According to r2SCAN molecular dynamics, one impact of a neutral 35 eV Ar atom on amorphous SiO$_{2}$ covered with Si-CH$_{3}$ at 4.1 per 100 Å² (incident along the surface normal, impact point 0.1 Å from the centre of the widest gap among the topmost atoms, path 1.83 Å from O at 1.7 Å below the top and 1.53 Å from O at 2.5 Å below the top, substrate at 0 K, depths relative to the highest host atom, positive downward) (remark: the total energy wasn't well conserved; one trajectory, not a mean; a learned potential made the glass) has a kinetic energy of the projectile (at 1 fs) of 35.03 eV, a kinetic energy of the projectile (at 6 fs) of 34.96 eV, a kinetic energy of the projectile (at 11 fs) of 34.63 eV, a kinetic energy of the projectile (at 16 fs) of 33.71 eV, a kinetic energy of the projectile (at 21.1 fs) of 31.62 eV and a kinetic energy of the projectile (at 26.3 fs) of 28.12 eV. According to r2SCAN molecular dynamics, one impact of a neutral 50 eV Ar atom on initially bare Si(100), with buckled dimers (p(2×2)), after adding 13.5 F per nm² (incident at 30° from the normal, on a line that passes 1.53 Å from F 1.0 Å above the top and 1.74 Å from F 0.9 Å above the top, slab at 0 K, depths below the host's highest atom, negative above it) (remark: one trajectory, not a mean) has a kinetic energy of the projectile (at 27 fs) of 35.85 eV, a kinetic energy of the projectile (at 32.3 fs) of 21.72 eV, a kinetic energy of the projectile (at 36.2 fs) of 11.30 eV, a kinetic energy of the projectile (at 74.3 fs) of 1.68 eV, a kinetic energy of the projectile (at 226.9 fs) of 0.63 eV and a kinetic energy of the projectile (at 319.3 fs) of 0.91 eV.